We ran r2SCAN ΔSCF on r2SCAN+rVV10 geometries on a surface Zn atom (bonded to 3 O, and to O of the adsorbate; 1.2 Å below the adsorbate-free surface's top heavy atom) beside the adsorbed product of the step O-H* + Ti(OiPr)4 → O-Ti(OiPr)3* + iPrOH on hydroxylated wurtzite ZnO(0001) surface with 5.6 OH per nm² in bridge sites (surface coverage 0.92 nm⁻²) (remark: its lab check passed, but had no case like this; the slab has an unscreened polarization field; the slab's own field lowers the top's lines by roughly 0.2 eV against the substrate's; the product may have lower forms) and found that its Zn 2p3/2 core-level shift with respect to the substrate line is 0.23 eV and its initial-state contribution to the Zn 2p3/2 core-level shift relative to the substrate peak is 0.11 eV.